Computed values

With GGA-PBE, we obtain for ordered Zn0.5Cd0.5In2O4 (F-43m) a volume of 13.9 Å³/atom.
With GGA-PBEsol, we obtain for neutral antisite Sn on the Si sublattice in Sn2SiGe3 (P3m1) (24 atoms per supercell) a mean outward shift of the defect site's first shell of neighbours of 0.149 Å and a largest shift of a host atom of 0.178 Å.
With GGA-PBEsol, we obtain for a neutral C vacancy defect (next to 3 Nb and 1 Si) in NbSiC2 (R3m) (relative to the pure elements, supercell of 28 atoms) a formation energy of 0.65 eV.
With PET-OMAD-S (machine-learned potential), we obtain for ordered W0.5Mo0.5Ge0.5Si1.5 (Amm2) a lowest optical phonon at the zone centre (negative if imaginary) of 174.4 cm⁻¹.
With HSE03, we obtain for a neutral Ga vacancy defect in gallium antimonide (P3m1) (36 atoms per supercell) a net spin moment of the cell of 1 μB and a largest spin moment on one atom of 0.084 μB.
Calculations on a neutral Ag interstitial in AgCu7O4 (P2/m) (relative to the pure elements, supercell of 24 atoms) with PET-OMat-S (machine-learned potential) yield a formation energy of 1.67 eV.
Calculations on the (0 1 0) surface plane of ordered NiSi0.5Ge0.5 (Pmc2_1) (17.3 Å thick film) with RPBE yield a work function of 4.17 eV.
With PBE+D3(BJ), we obtain for Pb3SnI8 (P2/m) a formation energy of -0.90 eV/atom.
With DFT-LDA, we obtain for the (0 0 1) surface plane of pyrite-type palladium diselenide (12.5 Å thick film) a density of states within about 0.2 eV of the Fermi level of 0.471 states/eV per atom.
Calculations on HfVS4 (P2/m) with GGA-PBE (remark: doubtful: it includes the strain energy of another functional's geometry) yield a formation energy of -1.22 eV/atom.
Calculations on ordered Mg0.5Cd0.5SeO4 (C2/m) with GGA-PBE yield a density of 4.204 g/cm³, a mean distance to the nearest neighbour of 1.748 Å, a lattice constant a of 8.507 Å, a lattice constant b of 5.581 Å, a lattice constant c of 7.032 Å and a β of the conventional cell of 90.26 °.
With DFT-LDA, we obtain for a two-dimensional crystal of ordered GeS0.25Se0.25Te0.5 (P2_1/m) (1L nanosheet) a computed smallest direct gap of 0.744 eV.